First-principles data

- orthorhombic Hf<sub>4</sub>Au<sub>4</sub>BiSb<sub>3</sub> in #42: HSE06+D3(BJ) formation energy -0.35 eV/atom
- monoclinic Fe<sub>13</sub>Co<sub>2</sub> in #12: SOGGA11 (remark: doubtful: it includes the strain energy of another functional's geometry) formation energy 0.00 eV/atom
- triclinic RuN<sub>4</sub> in #2: PET-OMat-S (machine-learned potential) (remark: doubtful: it relaxed to a cell whose proportions differ from the given one's by over 8%) formation energy 0.53 eV/atom
- tetragonal Fe<sub>2</sub>Ni<sub>9</sub>Cu in #123: PET-OMat-S (machine-learned potential) formation energy -0.05 eV/atom
- tetragonal Li<sub>2</sub>YLuS<sub>4</sub> in #119: WC formation energy -1.99 eV/atom
- hexagonal Mg<sub>6</sub>MnAs<sub>2</sub> in #190: GGA-PBEsol (remark: not the ground state) formation energy -0.09 eV/atom
- monoclinic Sc<sub>4</sub>GeSe<sub>3</sub> in #13: r²SCAN formation energy -1.67 eV/atom
- orthorhombic InBPSb in #47: GGA-PBEsol formation energy 0.89 eV/atom